{"compound": "YAu2Al", "space_group": "Fm-3m", "method": "r2SCAN", "magnetic moment per atom [μ_B/atom]": 0.0}
{"compound": "O₃Rb₂Sn₂", "space_group": "R3̄m", "method": "r2SCAN+rVV10", "magnetic moment per atom [μ_B/atom]": 0.0}